| Crystal | System | Theory | Remark | Result |
|---|---|---|---|---|
| amorphous In-Ga-Zn oxide (In:Ga:Zn = 1:2:1) | Zn atom (neighbours O at 1.95, 2.03 and 2.04 Å; H at 1.73 Å; nearest metal Zn at 2.81 Å; 1.73 Å from the defect) at an O vacancy holding one H (charge 0; as H on metal; the missing O was bonded to 1 In and 2 Zn; nearest metals Zn at 1.8 Å, Zn at 1.8 Å, In at 2.6 Å, Ga at 3.3 Å and Ga at 3.7 Å) | LAK on r²SCAN geometries | not checked against measurements; a learned potential made the glass; the isotropic part lacks core polarization; this form is never the stable one in HSE06 | isotropic ⁶⁷Zn hyperfine coupling constant -11.9 MHz; smallest-magnitude principal value of the ⁶⁷Zn hyperfine tensor -9.8 MHz; principal ⁶⁷Zn hyperfine coupling constant of intermediate magnitude -12.3 MHz; ⁶⁷Zn HFC tensor principal value of greatest magnitude -13.5 MHz |
| low-density a-InGaZnO$_4$ model with ρ = 4.75 g·cm⁻³ | O atom (bonded to 3 In; 3.12 Å from the defect) at an O vacancy holding one H (charge +1; as H on metal; the missing O was bonded to 2 In, 1 Ga and 1 Zn; nearest metals Zn at 2.1 Å, Ga at 2.2 Å, In at 2.6 Å, In at 2.7 Å and Ga at 3.3 Å) | LAK on r²SCAN geometries | such values missed their lab check; a learned potential made the glass | nuclear quadrupole coupling constant C_Q of ¹⁷O 4.80 MHz |